Calculated properties

Q: What does r²SCAN+SOC give for Zn-site In in tetragonal AgZnGa in I4mm (1-in-9 replacement)?
A: The density of states within about 0.4 eV of the Fermi level is 0.241 states/eV per atom.

Q: What does r²SCAN+D3(BJ) give for Ti-site Ta in monoclinic TiSe₂ in C2/m (1-in-12 replacement)?
A: The lattice constant a is 6.115 Å, the lattice constant b is 3.530 Å, the lattice constant c is 6.566 Å, the mean distance from the doped site to its 6 nearest neighbours is 2.567 Å and the change in volume per atom is -0.023 %.

Q: What does LDA give for Hg substituting for Al (site 1 of 2) in TiNbAl2 in I-4m2 (1 in 18)?
A: The density of states within about 0.4 eV of the Fermi level is 0.670 states/eV per atom.

Q: What does PBEsol give for a neutral vacancy on the N sublattice (next to 3 Ca and 3 Nb) in rhombohedral Ca₄HfNb₃N₈ in R-3m (32 atoms/cell)?
A: The density of states within about 0.4 eV of the Fermi level is 0.315 states/eV per atom.

Q: What does HSE06 give for monoclinic Ca₄Mg₂As₂BiSb in Cm?
A: The energy of mixing from Ca2MgAsSb and Ca2MgAsBi in the Cmc21 structure is 0.682 meV/atom.

Task: estimate the LDA result for a slab model of the (001) surface of MgAs₂ (≈8 Å thick, As → Sb substitution at the outermost As sites).
Answer: electron affinity 3.8 eV

Task: estimate the HSE12 result for Cr substituting for Ru in LaRuSbO6 in P312 (1 in 6).
Answer: calculated widest gap near the Fermi level 1.041 eV, calculated gap between filled and empty levels 0.000 eV, net spin moment of the cell 14 μB and largest spin moment on one atom 2.630 μB

Task: estimate the HSE06 result for chalcopyrite AgInTe₂.
Answer: lattice constant a 6.533 Å and lattice constant c 12.83 Å
In experiments on it, a = 6.42, c = 12.59 Å (chalcopyrite, 298 K).

Q: What does MACE-MPA-0 (machine-learned potential) give for Lu substituting for Mo in β-MoGe2 in I4/mmm (1 in 9)?
A: The substitution energy is 0.0 eV.

Q: What does optPBE-vdW give for monoclinic MgCd₃HgO₅ in Cm?
A: The volume is 13 Å³/atom.

Q: What does r2SCAN give for Sb-site Ge (site 1 of 2) in cubic MnCoSb in Fm-3m (1-in-8 replacement)?
A: The density of states within about 0.4 eV of the Fermi level is 0.430 states/eV per atom, the spin polarisation near the Fermi level is 15.26 %, the net spin moment of the cell is 34.84 μB and the largest spin moment on one atom is 3.886 μB.

Task: estimate the r²SCAN+SOC result for rhombohedral Sc₂AsSe in R-3m.
Answer: density of states within about 0.2 eV of the Fermi level 0.416 states/eV per atom and mean Fermi velocity 5.604 10⁵ m/s

Q: What does MACE-MPA-0 (machine-learned potential) give for a neutral S vacancy (site 2 of 3) in HfZrS3Te in P-3m1 (36-atom cell, from the pure elements) (remark: doubtful: it includes the strain energy of another functional's geometry)?
A: The formation energy is 3.1 eV.

Task: estimate the SCAN+rVV10 result for a (0001)-oriented surface of rhombohedral VMo₆ in R-3m (12.6 Å slab).
Answer: density of states within about 0.2 eV of the Fermi level 0.802 states/eV per atom

Task: estimate the WC result for a neutral vacancy on the Co sublattice in trigonal ScCoP in P31m (27 atoms/cell) (remark: doubtful: the result may owe much to the strain of another method's geometry).
Answer: net spin moment of the cell 4.637 μB and largest spin moment on one atom 0.772 μB

Task: estimate the LDA result for BaAg2Zn2 in I4/mmm (remark: doubtful: it includes the strain energy of another functional's geometry).
Answer: formation energy -0.2 eV/atom

Task: estimate the r2SCAN result for a neutral O interstitial in Pd6AgSb in P4/mmm (32-atom cell).
Answer: density of states within about 0.4 eV of the Fermi level 0.671 states/eV per atom

Q: What does PBEsol give for orthorhombic Fe₃Ni₃Pd₂ in Cmmm?
A: The energy of mixing from Fe3Pd5 and Fe3Ni5 in the Cmmm structure is 29.45 meV/atom.

Task: estimate the r2SCAN result for a (110)-oriented surface of tetragonal RuRh₂NiAl₄ in P4mm (4.2 Å slab).
Answer: surface energy 2.2 J/m2

Q: What does r2SCAN give for a (11-20)-oriented surface of hexagonal BaPdP in P6₃/mmc (6.2 Å slab)?
A: The density of states within about 0.2 eV of the Fermi level is 0.841 states/eV per atom.

Task: estimate the HSE06 result for a neutral vacancy on the W sublattice in a sheet of WMoS₂Te₂ (36 atoms/cell) (remark: doubtful).
Answer: ionization potential 4.6 eV

Task: estimate the PBEsol result for B-site Hg in cubic BAs in F-43m (1-in-16 replacement) (remark: doubtful).
Answer: substitution energy 3.1 eV

Q: What does r²SCAN+D3(BJ) give for O-site N in rhombohedral H₃OBr in R3m (1-in-9 replacement) (remark: doubtful: differences from other cells or methods may come from unequal k-meshes, smearings or other settings)?
A: The largest spin moment on one atom is 0.283 μB.

Q: What does rev-vdW-DF2 give for tetragonal LaYSbO₂ in I4mm?
A: The density of states within about 0.4 eV of the Fermi level is 0.160 states/eV per atom.